First-principles data

GaN, (Li_Ga–Ge_Ga) defect complex; DFT (r2SCAN); lowest energy found relative to the nearest pair (charge -1, 4.5 Å apart): 0.33 eV
SrNi(CN)4·5H2O (C2/m), (11-2) surface, ending in SrN2H2 over C2N2H3O2; r²SCAN+rVV10; tensile surface stress averaged over directions: 0.4 N/m
dolomite-type B2BaO6Ti, Si_B center, growth conditions giving the lowest defect formation energy; r²SCAN with HSE06 band edges (remark: further charges may be stable; The perfect crystal gains by a distortion that a defect or a carrier set off in another calculation, so it is probably unstable at 0 K, and these numbers are for the undistorted form); formation energy with Fermi level at valence band top (charge +1): -2.03 eV; formation energy with Fermi level at valence band top (charge 0): 1.22 eV; formation energy with Fermi level at valence band top (charge -1): 6.29 eV
α'-O4SiSr2 (Pnma, No. 62); DFT (r2SCAN); volume: 13.9 Å³ per atom
wurtzite ZnO (P63mc), interstitial As; hybrid DFT (HSE06) (remark: further charges may be stable); transition level above valence band (+3/+1): 2.03 eV; transition level below conduction band (+3/+1): 0.50 eV; transition level above valence band (+1/0): 2.17 eV; transition level below conduction band (+1/0): 0.36 eV
MnN3U2 (011) (Immm, No. 71), a half layer of Mn termination above N; DFT (r2SCAN); surface energy: 1.84 J/m²
wolframite-type NbO4Sc (011), O termination above Sc, from the bulk band edges; DFT (r2SCAN); ionization potential: 6.33 eV
Ga8Rh3Y3 (011) (Immm, No. 71), Ga termination above Y; DFT (r2SCAN); work function: 4.16 eV
InF (P4/nmm), (100) surface, ending in half a plane of InF over InF; r²SCAN+rVV10; tensile surface stress averaged over directions: 0.2 N/m
Ca2Hf7O16 (R-3), Ca on Hf's site, site 18f at 0.0 0.37 0.89; r²SCAN with HSE06 band edges (remark: further charges may be stable); emission width at 300 K (electron capture at charge -1): 0.72 eV
YHf2Sn (Cmcm), (110) surface, ending in Hf over Hf and Y; DFT (r2SCAN); work function: 3.48 eV
bcc Ta, diffusion of the Cr_Ta-Va_Ta complex; DFT (r2SCAN); migration barrier (in all three dimensions): 1.14 eV; top of the highest hop in which the guest moves: 1.14 eV; activation energy of diffusion: 3.95 eV; vacancy formation energy: 3.05 eV; solute-vacancy binding energy (positive if they attract): 0.24 eV
As2Bi (C2/m, No. 12); r²SCAN+rVV10; exfoliation energy: 30.9 meV/Å²; exfoliation energy: 151 meV/atom; layer ionisation energy: 4.02 eV
open-framework Si (Si24) (Cmcm, No. 63), (010) surface, a half layer of Si termination above Si and, on the other side, a half layer of Si termination above Si and Si; DFT (r2SCAN); mean surface energy: 1.47 J/m²; empty surface states below conduction bottom: 0.41 eV; mean tensile surface stress averaged over directions: 1.5 N/m [experiment: Si (Fd-3m): surface energy 1.23 J/m² ({111} implied)]
Al2Ge2O7 (C2/c, No. 15), H_i center, growth conditions giving the lowest defect formation energy; r²SCAN with HSE06 band edges; formation energy with Fermi level in mid gap: 0.57 eV
zinc-blende SZn (F-43m, No. 216), (Va_Zn–Al_Zn) defect complex; hybrid DFT (HSE06); binding energy (positive if they attract) (Al_Zn(+1) + v_Zn(-2) → Al_Zn–v_Zn(-1)): 0.98 eV
Si2BAs (I-42d), (001) surface, ending in half a plane of BAs over 2 Si; DFT (r2SCAN); work function: 4.85 eV
BiSb3Te6 (R-3m, No. 166), neutral Va_Sb center, antimony chemical potential at its upper limit; r²SCAN+rVV10; formation energy: 0.74 eV
BiCuO3 (001) (Pnma, No. 62), a half layer of Bi2Cu2 termination above O, 2 O, 2 O, O, Bi2Cu2 and O; DFT (r2SCAN); theoretical gap at face: 0.45 eV
Bi2Pb2Te5 (0001) (P-3m1, No. 164), Te termination above Pb; r²SCAN+rVV10; cleavage energy: 20.6 meV/Å²; tensile surface stress averaged over directions: 0.4 N/m
ordered GeTe0.75S0.25 (010) (P2/c, No. 13), Te termination above Ge2S, from the bulk band edges; hybrid DFT (HSE06); ionization potential: 4.70 eV
Ba2LuSbO6 (Fm-3m), (110) surface, ending in 2 O over Ba2LuSbO2, from the bulk band edges; DFT (r2SCAN); ionization potential: 6.22 eV
CaZn2In (Pmma), (101) surface, ending in half a plane of Zn over Ca; DFT (r2SCAN); surface energy: 0.94 J/m²
SiZr3 (110) (P42/n, No. 86), 2 Zr termination above ZrSi; DFT (r2SCAN); work function: 3.34 eV